DFT results

At the DFT (LDA) level, Ta2Ti2Cu3 (P3m1) shows a volume of 14.0 A^3/atom. According to DFT (r2SCAN), the neutral Ir(Nb) defect in NbFeIrAl (F-43m) (simulation box of 32 atoms) has a DOS near E_F (about ±0.4 eV) of 0.539 states/eV per atom, a degree of spin polarisation around E_F of 17.12 %, a M_tot per cell of 8.705 μB and a largest single-site spin moment (m_max) of 1.962 μB. According to DFT (r2SCAN), a neutral Ce vacancy in CeAl2Ge2 (P-3m1) (30-atom cell, from the pure elements) (remark: doubtful: the cell isn't fully relaxed) has a formation energy E_f of 2.35 eV. At the hybrid DFT (HSE06) level, Ba2BiSbO6 (C2/m) shows a theoretical bandgap energy of 2.81 eV. At the OFR2 level, the Ge(Si) defect in HfRh4Zn2Si (P4/mmm) (1 in every 4 substituted) shows a DOS near E_F (about ±0.4 eV) of 0.253 states/eV per atom. At the TM level, a (10-11)-oriented film of Co2PtNi2 (~9 Å thick, indexed on the ordered crystal's axes, outermost Co replaced by Pd) shows a magnetic moment per atom of 0.92 μ_B/atom. At the HSE06+D3(BJ) level, ZrMo3S7Cl (P1) (far configuration) shows a DOS near E_F (about ±0.4 eV) of 0.208 states/eV per atom. At the BLYP level, the (010) surface of Bi2Te2Se (P21/m) (10.8 Å film) (remark: doubtful: the cell's symmetry or starting geometry may have kept it from a lower structure) shows an E_vac − E_CBM of 4.50 eV. At the AM05 level, the Li(Cu) defect (8-fold site) in Ca2MgCu3Sn4 (C222) (1 in every 9 substituted) (remark: doubtful: it includes the strain energy of another functional's geometry) shows an energy of substitution of -0.56 eV. At the DFT (r2SCAN) level, the Zr(Y) defect in Mg3Y3RhCuZn (P3) (1 in every 9 substituted) shows a DOS near E_F (about ±0.4 eV) of 0.738 states/eV per atom. At the DFT-PBEsol level, Rb2K2Mg4Bi3Sb (I4mm) shows a ΔH_f of -0.52 eV atom⁻¹. At the optB88-vdW level, a Ru6Pt(11-20) slab (R-3m) (thickness t = 4.0 Å) (remark: doubtful: it includes the strain energy of another functional's geometry) shows a surface energy σ of 2.86 J m⁻². At the hybrid DFT (HSE06) level, the neutral As(In) defect in In2Ga3As4Sb (I-4m2) (simulation box of 30 atoms) shows a theoretical largest energy gap near the Fermi level of 0.506 eV and a theoretical HOMO-LUMO gap of 0.506 eV. At the PBE0-1/3 level, a neutral Sr vacancy (site 2 of 2) in RbKSr2I6 (R3) (30-atom cell) shows a theoretical largest energy gap near the Fermi level of 3.676 eV, a theoretical HOMO-LUMO gap of 1.912 eV, a M_tot per cell of 2 μB and a largest single-site spin moment (m_max) of 0.549 μB. At the mTASK level, In6P4SbAs (C222) shows an effective mass of electrons of 0.08 m_e. At the WC level, the (100) surface of H2InPO5 (P-1) (10.4 Å film) shows a VBM depth below vacuum of 6.55 eV.